Simulation summary

With HSE, we obtain for the (110) facet of lanthanum yttrium nickel germanide (LaYNi<sub>2</sub>Ge<sub>4</sub>) in #38 (5.9 Å film) a density of states within about 0.2 eV of the Fermi level of 0.295 states/eV per atom.